Relaxed structures from a DFT study of these cases:
- an O vacancy with added F near the interface of amorphous HfO2 on amorphous SiO2 (model 2)
- an O vacancy near the interface of amorphous HfO2 on amorphous SiO2 (model 2)

They can include metastable forms and reference structures, such as a clean host or a free molecule. Learned potentials proposed many of the starting structures, and made any amorphous part.

A periodic cell (FHf40O150Si35, net moment 1 μB), relaxed in r2SCAN:
226
Lattice="11 0 0 0 11 0 0 0 24.807" pbc="T T T"
O 3.104 1.702 0.034
Hf 7.711 1.76 0.332
O 4.949 9.417 0.449
O 7.223 8.052 0.475
O 2.413 9.917 0.464
O 0.788 7.659 0.612
Hf 1.388 0.743 0.69
O 8.714 3.338 1.022
Hf 6.639 4.526 1.074
O 5.32 6.179 1.142
Hf 8.603 9.261 1.32
O 4.56 3.844 1.465
Hf 10.538 4.203 1.456
Hf 4.507 1.862 1.648
O 0.267 2.218 1.645
Hf 3.376 5.543 1.65
O 8.237 0.224 1.732
Hf 5.382 8.047 1.831
O 3.354 7.75 1.947
O 6.525 2.242 2.028
Hf 1.505 8.68 2.126
O 1.553 4.485 2.152
O 0.629 10.657 2.231
O 9.935 8.49 2.47
O 2.727 1.253 2.594
O 7.394 5.277 2.656
O 6.828 9.223 2.829
O 5.088 0.297 2.9
O 10.236 5.472 2.979
Hf 7.047 0.378 3.361
Hf 0.645 1.385 3.543
O 1.14 7.228 3.554
O 3.245 5.655 3.684
O 5.395 7.209 3.904
Hf 1.245 5.152 4.02
Hf 10.103 7.287 4.029
O 2.266 9.625 4.138
Hf 3.587 0.177 4.311
O 0.002 3.193 4.378
Hf 7.169 5.525 4.546
O 7.534 1.783 4.702
O 10.173 0.757 4.765
O 8.224 7.303 4.775
O 7.874 10.143 4.911
O 5.491 4.426 4.991
Hf 6.454 8.602 5.006
O 1.957 1.309 5.051
O 4.435 1.889 5.061
O 4.961 9.99 5.236
O 10.702 8.876 5.252
O 8.118 4.082 5.397
Hf 4.241 6.008 5.419
O 10.96 5.972 5.489
Hf 9.422 2.588 5.657
O 2.4 4.528 5.655
Hf 1.643 8.953 5.943
Hf 6.153 2.676 5.962
O 6.255 6.663 6.13
Hf 9.46 10.354 6.124
Hf 2.886 2.724 6.224
O 3.039 7.491 6.192
O 2.804 10.404 6.821
O 6.025 0.904 7.036
O 6.329 8.92 7.035
O 8.904 1.07 7.099
O 9.999 3.79 7.219
O 4.517 3.148 7.258
Hf 0.066 5.541 7.395
O 8.902 8.933 7.528
O 0.313 10.106 7.453
Hf 4.85 10.248 7.51
O 4.375 5.699 7.632
O 7.143 3.258 7.741
O 0.986 7.526 7.727
O 1.822 2.169 7.786
Hf 7.459 7.352 7.756
O 9.388 6.47 8.041
O 1.831 5.017 8.253
Hf 2.96 6.856 8.331
Hf 1.697 0.185 8.632
Hf 7.284 1.231 8.701
Hf 10.476 8.552 8.735
Hf 5.317 4.161 8.816
O 6.999 5.537 8.793
O 3.926 8.635 8.759
Hf 8.709 4.277 8.931
O 3.618 0.529 9.025
O 6.057 10.584 9.111
Hf 1.496 3.394 9.51
O 10.706 4.593 9.484
O 7.14 8.068 9.521
O 8.811 2.412 9.649
O 0.508 1.526 9.741
O 5.863 2.353 9.696
O 3.511 3.486 9.962
O 1.676 9.569 10.009
O 10.215 9.988 10.164
O 8.024 0.122 10.358
O 2.91 6.755 10.384
O 10.741 7.41 10.407
O 5.174 5.335 10.501
Hf 9.83 0.954 10.809
Hf 4.397 1.371 10.759
O 8.639 5.395 10.768
Hf 3.478 8.718 10.816
Hf 6.537 9.608 10.798
Hf 6.815 6.472 10.947
O 4.571 10.359 11.215
O 1.473 4.504 11.256
O 5.305 7.975 11.265
Hf 10.614 5.432 11.391
Hf 3.451 5.029 11.62
O 2.636 1.687 11.704
Hf 0.238 8.981 11.722
O 7.898 8.092 11.828
O 9.985 3.407 11.913
O 5.913 1.287 12.121
O 0.366 0.348 12.183
O 8.625 1.367 12.643
O 2.144 8.992 12.608
O 4.721 3.969 12.795
O 6.503 5.93 12.836
O 0.306 7.03 12.753
Si 1.613 1.181 12.851
O 7.423 3.55 12.942
O 7.215 10.171 12.877
Si 7.093 0.808 13.028
Si 8.906 2.979 13.014
O 9.793 9.386 13.03
O 2.728 6.006 13.245
Si 8.283 8.895 13.155
Si 6.136 4.475 13.392
O 1.087 2.402 13.764
O 0.334 4.893 13.816
Si 1.27 6.249 13.849
O 2.434 0.232 13.883
Si 2.341 9.655 14.115
O 9.601 3.078 14.471
O 7.913 8.202 14.544
O 6.915 1.16 14.579
Si 0.184 3.451 14.569
O 3.712 9.05 14.682
O 6.172 4.414 15.017
O 1.112 9.351 15.139
O 1.283 6.834 15.368
O 8.364 5.837 15.67
O 5.915 10.014 15.737
Si 6.137 0.595 15.862
Si 8.489 7.456 15.858
O 9.999 7.942 16.038
Si 4.618 9.08 16.002
O 4.684 1.307 16.058
O 0.619 3.636 16.095
Si 0.594 8.127 16.086
Si 7.2 4.811 16.189
O 5.113 7.589 16.312
F 1.376 1.269 16.813
O 7.82 3.487 16.878
O 2.963 2.995 17.066
O 7.034 0.962 17.154
O 7.587 7.849 17.155
Si 1.249 2.805 17.335
O 3.784 9.658 17.257
Si 4.231 2.03 17.438
O 6.361 5.549 17.361
Si 6.152 7.131 17.468
O 0.939 8.341 17.66
Si 7.028 2.447 17.818
O 5.47 2.905 17.973
O 0.013 2.445 18.378
O 1.839 4.109 18.428
O 3.811 0.953 18.565
Si 3.59 10.358 18.699
O 5.532 7.487 18.886
Si 0.85 9.097 19.108
O 2.121 10.065 19.241
O 7.672 2.345 19.26
O 10.569 10.079 19.289
O 9.629 4.284 19.662
Si 10.564 2.955 19.829
O 4.637 9.774 19.781
Si 2.054 4.257 20.073
Si 5.199 8.328 20.209
O 8.181 10.904 20.229
O 0.829 8.083 20.374
O 9.037 8.443 20.449
Si 8.184 1.484 20.509
O 3.534 3.819 20.51
O 1.773 5.76 20.518
O 7.835 6.192 20.53
Si 9.491 9.977 20.492
O 9.752 1.869 20.696
O 0.906 3.3 20.693
Si 9.056 5.179 20.881
O 4.193 7.462 21.127
O 6.544 8.53 21.054
Si 7.887 7.665 21.228
O 10.279 6.094 21.347
Si 0.739 6.752 21.283
O 5.936 4.179 21.653
O 7.265 1.922 21.758
Si 4.357 3.992 21.898
O 10.064 10.299 21.965
O 8.531 4.209 22.069
Si 7.161 3.421 22.393
O 3.853 5.36 22.626
O 4.191 2.538 22.655
Si 4.264 6.958 22.673
O 1.094 6.951 22.838
O 8.205 7.565 22.817
O 3.863 10.785 23.215
O 5.751 7.002 23.279
O 3.452 8.117 23.494
Si 9.96 10.813 23.49
Si 4.216 1.299 23.686
O 8.781 0.892 23.758
O 0.36 0.515 23.884
O 6.85 3.251 23.973
Si 7.204 7.042 23.978
Si 3.675 9.517 24.289
Si 1.029 6.432 24.392
O 9.625 9.603 24.523
O 7.618 5.631 24.566
O 5.509 1.22 24.699
O 10.911 5.269 24.673
O 2.467 5.793 24.759

A periodic cell (FHf40O150Si35, charge -1), relaxed in r2SCAN:
226
Lattice="11 0 0 0 11 0 0 0 24.807" pbc="T T T"
Hf 7.675 1.784 0.274
O 4.925 9.423 0.425
O 2.392 9.909 0.431
O 7.23 8.087 0.482
Hf 1.371 0.743 0.651
O 0.715 7.672 0.721
O 8.691 3.341 1.029
Hf 6.634 4.553 1.021
O 5.304 6.192 1.127
Hf 8.618 9.296 1.299
O 4.534 3.855 1.411
Hf 10.501 4.206 1.474
Hf 4.49 1.875 1.601
O 0.261 2.222 1.629
Hf 3.35 5.559 1.607
O 8.22 0.241 1.715
Hf 5.382 8.065 1.804
O 3.353 7.771 1.946
O 6.5 2.23 2
O 1.535 4.498 2.148
Hf 1.527 8.707 2.149
O 0.63 10.67 2.224
O 9.875 8.537 2.532
O 2.718 1.27 2.577
O 7.36 5.252 2.652
O 6.794 9.247 2.838
O 5.066 0.308 2.873
O 10.222 5.496 2.996
Hf 7.029 0.397 3.327
Hf 0.646 1.395 3.518
O 1.136 7.256 3.588
O 3.243 5.671 3.654
O 5.402 7.206 3.89
Hf 1.244 5.175 4.008
Hf 10.094 7.304 4.041
O 2.259 9.651 4.157
Hf 3.589 0.202 4.29
O 10.983 3.204 4.357
Hf 7.153 5.535 4.535
O 7.529 1.79 4.687
O 10.182 0.766 4.765
O 8.218 7.302 4.811
O 7.868 10.157 4.904
O 1.96 1.33 5.038
O 5.479 4.431 4.999
Hf 6.441 8.62 4.987
O 4.44 1.893 5.064
O 4.945 10.004 5.235
O 10.698 8.885 5.281
O 8.088 4.084 5.405
Hf 4.231 6.019 5.398
O 10.961 5.973 5.497
Hf 9.417 2.599 5.639
O 2.409 4.535 5.634
Hf 6.16 2.682 5.958
Hf 1.64 8.967 5.956
O 6.228 6.679 6.124
Hf 9.446 10.37 6.115
Hf 2.885 2.733 6.219
O 3.035 7.499 6.194
O 2.801 10.41 6.856
O 6.03 0.911 7.042
O 6.329 8.938 7.023
O 8.901 1.088 7.094
O 9.989 3.803 7.207
O 4.517 3.141 7.26
Hf 0.062 5.554 7.398
O 8.895 8.956 7.537
O 0.311 10.11 7.478
Hf 4.856 10.258 7.513
O 4.369 5.694 7.626
Hf 7.456 7.363 7.734
O 0.987 7.533 7.741
O 1.816 2.169 7.78
O 7.139 3.255 7.753
O 9.393 6.497 8.045
O 1.832 5.019 8.241
Hf 2.969 6.86 8.33
Hf 1.712 0.185 8.652
Hf 7.287 1.238 8.714
Hf 10.467 8.559 8.734
Hf 5.319 4.157 8.808
O 6.999 5.54 8.77
O 3.936 8.636 8.765
Hf 8.707 4.269 8.923
O 3.62 0.55 9.064
O 6.064 10.588 9.115
Hf 1.498 3.398 9.497
O 10.706 4.588 9.472
O 7.127 8.073 9.501
O 5.864 2.357 9.714
O 8.825 2.415 9.667
O 0.526 1.532 9.765
O 3.504 3.473 9.965
O 1.694 9.574 10.035
O 10.236 9.981 10.191
O 8.044 0.118 10.353
O 2.909 6.754 10.382
O 10.75 7.406 10.416
O 5.164 5.346 10.473
O 8.635 5.388 10.743
Hf 9.851 0.94 10.829
Hf 4.401 1.385 10.808
Hf 3.489 8.714 10.825
Hf 6.547 9.611 10.799
Hf 6.816 6.469 10.922
O 4.578 10.361 11.226
O 1.469 4.498 11.254
O 5.318 7.978 11.268
Hf 10.611 5.421 11.377
Hf 3.457 5.015 11.609
Hf 0.257 8.942 11.732
O 2.662 1.704 11.8
O 7.917 8.081 11.798
O 9.992 3.46 11.976
O 5.954 1.266 12.126
O 0.381 0.366 12.22
O 2.15 8.941 12.624
O 8.655 1.373 12.652
O 4.748 3.936 12.744
O 6.509 5.905 12.795
O 0.315 6.939 12.779
Si 1.631 1.164 12.93
O 7.257 10.154 12.863
Si 7.13 0.791 13.043
O 7.447 3.538 13.028
O 9.817 9.342 13.035
Si 8.935 2.979 13.078
Si 8.301 8.858 13.143
O 2.761 5.979 13.237
Si 6.134 4.468 13.395
O 2.462 0.165 13.907
O 1.112 2.321 13.935
Si 1.312 6.188 13.881
O 0.439 4.814 13.964
Si 2.368 9.588 14.139
O 9.634 3.032 14.529
O 7.919 8.137 14.51
O 6.953 1.102 14.596
Si 0.211 3.396 14.721
O 3.737 8.961 14.678
O 6.088 4.47 15.012
O 1.137 9.316 15.172
O 1.372 6.815 15.381
O 8.345 5.763 15.615
O 5.955 9.93 15.693
Si 8.508 7.373 15.817
Si 6.136 0.516 15.856
O 10.03 7.839 15.927
O 4.665 1.189 15.978
Si 4.672 8.985 15.987
Si 0.608 8.068 16.095
Si 7.173 4.761 16.178
O 0.519 3.562 16.284
O 5.187 7.5 16.291
O 7.742 3.376 16.758
O 2.79 2.676 17.008
O 7.648 7.793 17.127
O 6.984 0.892 17.172
O 3.844 9.541 17.249
Si 4.155 1.926 17.345
O 6.412 5.497 17.399
Si 6.218 7.081 17.48
Si 1.389 3.232 17.602
O 0.86 8.277 17.675
Si 6.949 2.41 17.779
O 5.378 2.864 17.836
O 3.885 0.842 18.515
O 0.627 2.146 18.538
O 1.782 4.5 18.537
Si 3.615 10.27 18.679
O 5.598 7.51 18.872
Si 0.812 9.084 19.105
O 2.116 10.004 19.122
O 7.57 2.369 19.226
O 9.512 4.417 19.345
O 10.554 10.104 19.251
O 4.595 9.704 19.821
Si 0.328 2.136 20.14
Si 2.011 4.477 20.146
O 8.194 10.971 20.146
Si 5.246 8.293 20.226
Si 8.251 1.564 20.42
O 0.783 8.152 20.419
O 9.011 8.475 20.402
Si 9.456 10.003 20.445
O 3.524 3.982 20.493
O 7.767 6.225 20.533
O 9.823 1.87 20.596
Si 9.06 5.157 20.617
F 1.163 0.943 20.765
O 0.976 3.44 20.829
O 1.819 5.905 20.812
O 4.271 7.367 21.118
O 6.562 8.563 21.088
Si 7.905 7.662 21.221
O 10.207 6.136 21.277
Si 0.62 6.838 21.36
O 5.943 4.15 21.606
O 7.384 1.948 21.732
Si 4.367 4.01 21.866
O 8.564 4.26 21.946
O 10.006 10.302 21.942
Si 7.234 3.467 22.309
O 4.16 2.534 22.593
O 3.931 5.333 22.731
Si 4.304 6.933 22.677
O 8.237 7.628 22.823
O 0.864 7.124 22.938
O 3.85 10.784 23.188
O 5.776 7.045 23.314
O 3.451 8.107 23.454
Si 9.952 10.798 23.464
Si 4.192 1.31 23.629
O 8.764 0.852 23.782
O 0.342 0.529 23.851
O 6.899 3.296 23.915
Si 7.243 7.086 23.965
Si 3.658 9.511 24.248
Si 0.927 6.496 24.432
O 9.677 9.592 24.525
O 5.492 1.256 24.647
O 7.65 5.684 24.591
O 10.846 5.3 24.723
O 3.084 1.697 24.804
O 2.385 5.864 24.757

A periodic cell (FHf40O150Si35, charge -1), relaxed in r2SCAN:
226
Lattice="11 0 0 0 11 0 0 0 24.807" pbc="T T T"
O 3.079 1.68 0.033
Hf 7.668 1.732 0.293
O 4.909 9.374 0.407
O 2.37 9.863 0.437
O 7.247 8.082 0.494
Hf 1.384 0.718 0.714
O 0.697 7.605 0.804
O 8.681 3.308 1.007
Hf 6.656 4.547 0.99
O 5.323 6.175 1.133
Hf 8.645 9.269 1.337
O 4.572 3.825 1.414
Hf 10.501 4.152 1.512
Hf 4.501 1.842 1.623
Hf 3.375 5.519 1.624
O 8.237 0.212 1.743
O 0.257 2.187 1.695
Hf 5.388 8.049 1.809
O 6.508 2.155 2.029
O 3.368 7.741 1.967
O 1.552 4.457 2.168
Hf 1.544 8.674 2.182
O 0.653 10.635 2.281
O 2.733 1.251 2.608
O 7.392 5.215 2.633
O 9.891 8.51 2.577
O 5.062 0.246 2.871
O 6.806 9.214 2.85
O 10.242 5.454 3.024
Hf 7.029 0.362 3.343
Hf 0.67 1.361 3.565
O 1.169 7.22 3.632
O 3.273 5.629 3.66
O 5.433 7.165 3.894
Hf 1.274 5.137 4.027
Hf 10.125 7.261 4.064
O 2.297 9.606 4.159
Hf 3.614 0.16 4.314
O 0.014 3.172 4.399
Hf 7.19 5.495 4.521
O 7.566 1.748 4.699
O 10.214 0.732 4.807
O 8.247 7.263 4.817
O 7.906 10.115 4.905
O 5.519 4.393 4.985
Hf 6.485 8.575 4.988
O 1.994 1.294 5.07
O 4.479 1.863 5.057
O 4.995 9.972 5.239
O 10.727 8.846 5.292
O 8.136 4.053 5.393
Hf 4.276 5.983 5.395
O 10.986 5.925 5.515
O 2.448 4.504 5.646
Hf 9.448 2.562 5.668
Hf 6.199 2.651 5.955
Hf 1.671 8.917 5.951
O 6.271 6.634 6.128
Hf 9.473 10.321 6.129
Hf 2.932 2.706 6.223
O 3.071 7.453 6.184
O 2.844 10.372 6.823
O 6.069 0.882 7.034
O 6.394 8.904 7.018
O 8.927 1.037 7.121
O 10.032 3.751 7.233
O 4.565 3.109 7.257
Hf 0.097 5.509 7.409
O 0.351 10.092 7.457
Hf 4.903 10.221 7.491
O 4.412 5.652 7.619
O 8.962 8.899 7.56
O 7.193 3.23 7.74
Hf 7.506 7.323 7.739
O 1.022 7.49 7.729
O 1.869 2.146 7.791
O 9.417 6.416 8.055
O 1.868 4.976 8.253
Hf 3 6.808 8.308
Hf 1.742 0.159 8.615
Hf 7.34 1.202 8.699
O 3.986 8.591 8.71
Hf 5.365 4.131 8.802
O 7.042 5.507 8.791
Hf 10.547 8.549 8.76
Hf 8.747 4.249 8.934
O 3.666 0.489 9.024
O 6.119 10.55 9.096
Hf 1.543 3.356 9.517
O 10.749 4.548 9.502
O 7.17 8.032 9.504
O 0.547 1.491 9.75
O 5.906 2.325 9.68
O 8.855 2.389 9.673
O 1.692 9.507 9.937
O 3.562 3.454 9.951
O 10.257 9.963 10.209
O 8.074 0.103 10.371
O 2.969 6.715 10.357
O 10.775 7.381 10.424
O 5.224 5.303 10.487
Hf 4.452 1.344 10.748
Hf 3.537 8.686 10.747
Hf 9.875 0.937 10.84
O 8.684 5.351 10.779
Hf 6.586 9.581 10.787
Hf 6.859 6.438 10.938
O 5.346 7.943 11.247
O 4.626 10.331 11.201
O 1.53 4.473 11.259
Hf 10.659 5.38 11.399
Hf 3.523 4.982 11.604
O 2.685 1.683 11.691
Hf 0.278 8.937 11.741
O 7.92 8.065 11.807
O 10.045 3.365 11.973
O 5.99 1.269 12.077
O 0.433 0.33 12.216
O 2.254 8.946 12.484
O 8.682 1.33 12.705
O 0.385 6.968 12.748
O 4.804 3.911 12.768
O 6.555 5.873 12.823
Si 1.701 1.149 12.86
O 7.246 10.144 12.876
Si 7.128 0.784 13.037
O 9.805 9.33 13.016
Si 9.007 2.929 13.117
O 7.534 3.528 13.085
Si 8.293 8.853 13.146
O 2.826 5.965 13.228
Si 6.192 4.433 13.424
O 2.576 0.164 13.819
O 1.233 2.34 13.847
O 0.452 4.831 13.837
Si 1.368 6.196 13.831
Si 2.407 9.586 13.996
O 7.893 8.127 14.508
O 6.859 1.145 14.565
O 9.766 3.004 14.551
Si 0.344 3.413 14.641
O 3.662 8.916 14.711
O 1.021 9.274 14.776
O 6.133 4.395 15.048
O 1.386 6.821 15.331
O 8.346 5.742 15.648
O 5.849 9.995 15.66
Si 6.071 0.575 15.848
Si 8.492 7.36 15.804
O 10.025 7.799 15.871
Si 0.59 8.136 15.869
Si 4.622 8.998 15.998
O 4.636 1.304 16.083
O 0.862 3.689 16.132
Si 7.184 4.736 16.227
O 5.187 7.526 16.276
F 0.493 0.119 16.941
O 7.809 3.408 16.898
O 7.006 0.893 17.117
O 7.645 7.789 17.12
O 3.822 9.531 17.287
O 6.394 5.51 17.407
O 0.944 8.645 17.352
O 2.784 2.547 17.462
Si 6.203 7.098 17.468
Si 4.251 1.92 17.553
Si 1.42 3.395 17.622
Si 7.04 2.344 17.856
O 5.489 2.873 17.988
Si 0.7 10.072 18.122
O 0.215 2.666 18.436
O 1.823 4.711 18.499
O 4.273 0.737 18.655
Si 3.595 10.283 18.705
O 5.566 7.522 18.854
O 2.027 10.472 18.923
O 10.467 10.199 19.094
O 7.759 2.125 19.242
O 9.496 4.372 19.627
Si 10.577 3.157 19.858
O 4.219 9.476 19.936
Si 1.942 4.76 20.137
Si 5.108 8.18 20.242
O 8.899 8.4 20.299
O 8.502 10.782 20.441
Si 8.373 1.341 20.534
Si 9.904 9.659 20.55
O 3.382 4.147 20.589
O 7.671 6.22 20.603
O 9.877 1.979 20.682
O 0.825 3.732 20.726
O 1.664 6.243 20.673
O 0.284 8.507 20.766
Si 8.947 5.247 20.888
O 4.285 7.123 21.133
O 6.413 8.579 21.077
Si 7.79 7.745 21.195
O 10.155 6.136 21.41
Si 0.471 7.083 21.44
O 5.868 4.038 21.586
O 7.384 1.87 21.736
Si 4.29 3.985 21.911
O 8.461 4.235 22.057
O 10.215 10.243 22.064
Si 7.143 3.356 22.323
O 4.075 2.485 22.582
Si 4.288 6.863 22.73
O 8.166 7.7 22.793
O 3.943 5.262 22.871
O 0.837 7.096 23.025
O 3.807 10.761 23.199
O 5.755 7.04 23.352
O 3.431 8.084 23.418
Si 10 10.786 23.526
Si 4.159 1.28 23.648
O 8.739 0.778 23.806
O 0.323 0.627 23.942
O 6.839 3.244 23.932
Si 7.234 7.105 23.966
Si 3.631 9.474 24.243
Si 0.913 6.452 24.494
O 7.659 5.687 24.551
O 9.757 9.591 24.615
O 5.471 1.218 24.65
O 10.847 5.238 24.762
O 2.384 5.842 24.799

A periodic cell (FHf40O150Si35, net moment 1 μB), relaxed in r2SCAN:
226
Lattice="11 0 0 0 11 0 0 0 24.807" pbc="T T T"
O 3.061 1.73 0.059
Hf 7.663 1.778 0.33
O 4.907 9.428 0.425
O 2.373 9.927 0.449
O 7.179 8.095 0.483
O 0.755 7.665 0.637
Hf 1.354 0.752 0.694
O 8.683 3.354 0.999
Hf 6.618 4.574 1.046
O 5.3 6.212 1.134
Hf 8.593 9.277 1.32
O 4.556 3.864 1.466
Hf 10.516 4.202 1.464
Hf 3.361 5.558 1.646
O 8.216 0.235 1.723
Hf 4.482 1.877 1.66
O 0.243 2.224 1.663
Hf 5.356 8.081 1.827
O 3.335 7.766 1.95
O 6.503 2.218 2.047
O 1.542 4.491 2.147
Hf 1.493 8.69 2.135
O 0.619 10.664 2.246
O 9.909 8.498 2.486
O 2.71 1.264 2.612
O 7.393 5.289 2.64
O 6.816 9.235 2.831
O 5.06 0.279 2.882
O 10.224 5.465 2.992
Hf 7.024 0.382 3.353
O 1.136 7.222 3.546
Hf 0.659 1.39 3.554
O 3.245 5.655 3.681
O 5.394 7.214 3.897
Hf 1.248 5.146 4.022
Hf 10.108 7.285 4.032
O 2.272 9.619 4.149
Hf 3.592 0.169 4.32
O 0.012 3.194 4.388
Hf 7.18 5.512 4.535
O 7.55 1.769 4.701
O 10.195 0.753 4.777
O 8.235 7.291 4.798
O 7.893 10.135 4.9
O 5.502 4.415 4.978
Hf 6.468 8.596 4.996
O 1.971 1.305 5.069
O 4.456 1.883 5.055
O 4.987 9.996 5.233
O 10.722 8.867 5.257
O 8.128 4.072 5.392
Hf 4.257 6.003 5.412
O 10.976 5.971 5.492
Hf 9.436 2.577 5.659
O 2.409 4.522 5.655
Hf 6.176 2.669 5.958
Hf 1.661 8.943 5.959
O 6.262 6.644 6.116
Hf 9.472 10.339 6.113
Hf 2.913 2.721 6.223
O 3.067 7.483 6.199
O 2.838 10.391 6.828
O 6.052 0.895 7.031
O 6.355 8.899 7.023
O 8.929 1.053 7.102
O 10.028 3.779 7.212
O 4.549 3.136 7.26
Hf 0.109 5.524 7.394
O 8.924 8.918 7.519
O 0.352 10.08 7.465
Hf 4.888 10.238 7.506
O 4.412 5.684 7.637
O 7.179 3.233 7.737
Hf 7.493 7.322 7.725
O 1.021 7.508 7.729
O 1.871 2.151 7.792
O 9.432 6.462 8.039
O 1.876 5.002 8.252
Hf 3.003 6.841 8.335
Hf 1.752 0.163 8.643
Hf 7.33 1.211 8.689
Hf 10.495 8.523 8.722
Hf 5.359 4.136 8.818
O 7.044 5.509 8.781
O 3.974 8.617 8.762
Hf 8.755 4.251 8.928
O 3.673 0.511 9.037
O 6.113 10.559 9.094
Hf 1.55 3.379 9.507
O 10.754 4.572 9.477
O 7.184 8.029 9.495
O 8.863 2.387 9.64
O 0.568 1.512 9.747
O 5.921 2.332 9.715
O 3.561 3.466 9.971
O 1.749 9.563 10.034
O 10.274 9.965 10.153
O 8.078 0.095 10.338
O 2.968 6.736 10.39
O 10.798 7.389 10.399
O 5.226 5.307 10.502
Hf 9.886 0.927 10.793
Hf 4.473 1.337 10.783
O 8.691 5.363 10.758
Hf 3.549 8.695 10.819
Hf 6.611 9.566 10.766
Hf 6.873 6.437 10.937
O 4.66 10.332 11.211
O 1.526 4.487 11.253
O 5.375 7.944 11.265
Hf 10.667 5.416 11.385
Hf 3.509 5.004 11.622
O 2.712 1.641 11.717
Hf 0.311 8.964 11.708
O 7.992 8.043 11.785
O 10.035 3.394 11.91
O 0.429 0.317 12.176
O 5.964 1.266 12.194
O 8.696 1.34 12.6
O 2.218 8.966 12.609
O 0.37 7.024 12.746
Si 1.676 1.139 12.849
O 4.778 3.959 12.809
O 6.581 5.894 12.829
O 7.286 10.112 12.822
Si 7.186 0.746 13.023
Si 8.961 2.947 13.008
O 7.475 3.504 12.979
O 9.86 9.358 13.021
Si 8.357 8.841 13.12
O 2.781 5.98 13.251
Si 6.196 4.453 13.411
O 1.157 2.376 13.748
O 0.37 4.878 13.763
Si 1.32 6.23 13.838
O 2.473 0.2 13.911
Si 2.441 9.614 14.115
O 9.671 3.035 14.462
Si 0.243 3.436 14.517
O 7.967 8.133 14.496
O 7.173 0.987 14.604
O 3.851 9.036 14.62
O 6.229 4.41 15.037
O 1.24 9.294 15.171
O 1.321 6.775 15.375
O 8.435 5.794 15.675
Si 8.546 7.417 15.827
O 6.072 9.87 15.802
Si 6.34 0.45 15.863
O 4.882 1.149 15.882
O 0.715 3.661 16.032
O 10.052 7.931 15.974
Si 4.712 9.005 15.976
Si 0.645 8.081 16.089
Si 7.267 4.777 16.213
O 5.163 7.501 16.307
O 3.159 2.915 16.599
O 7.894 3.443 16.88
O 7.653 7.821 17.124
O 7.164 0.888 17.182
Si 4.316 1.963 17.159
Si 1.698 3.195 17.195
O 3.795 9.573 17.178
O 6.458 5.521 17.408
Si 6.223 7.103 17.472
O 0.916 8.295 17.677
F 1.276 1.778 17.794
Si 7.072 2.395 17.793
O 5.511 2.84 17.788
O 10.232 2.59 18.227
O 3.816 0.932 18.313
O 1.851 4.307 18.352
Si 3.585 10.359 18.577
O 5.617 7.536 18.878
Si 0.843 9.093 19.107
O 2.123 10.062 19.152
O 7.553 2.367 19.308
O 10.573 10.098 19.297
O 9.49 4.414 19.72
O 4.625 9.82 19.691
Si 10.324 3.024 19.817
Si 1.94 4.275 19.969
Si 5.194 8.392 20.168
O 8.169 10.95 20.242
O 0.813 3.192 20.412
O 0.806 8.091 20.387
O 8.992 8.497 20.449
O 3.396 3.829 20.506
Si 9.481 10.021 20.492
Si 8.077 1.518 20.565
O 1.602 5.703 20.587
O 7.71 6.29 20.609
O 9.612 1.987 20.822
Si 8.924 5.277 20.962
O 4.183 7.507 21.069
O 6.491 8.661 21.073
Si 0.646 6.774 21.321
Si 7.82 7.779 21.258
O 10.156 6.18 21.434
O 5.824 4.197 21.644
O 7.133 1.939 21.803
Si 4.236 4.028 21.874
O 10.056 10.337 21.965
O 8.4 4.261 22.106
Si 7.037 3.454 22.41
O 3.773 5.424 22.58
Si 4.226 7.005 22.62
O 4.092 2.59 22.671
O 8.147 7.694 22.844
O 1.036 6.991 22.865
O 3.81 10.831 23.21
O 5.706 7.031 23.255
O 3.412 8.165 23.439
Si 9.93 10.846 23.493
Si 4.157 1.343 23.691
O 8.723 0.897 23.753
O 0.315 0.573 23.89
O 6.766 3.296 24
Si 7.15 7.103 23.974
Si 3.634 9.546 24.264
Si 0.998 6.448 24.408
O 7.588 5.691 24.543
O 9.624 9.631 24.53
O 5.46 1.251 24.694
O 10.891 5.273 24.685
O 2.445 5.819 24.761
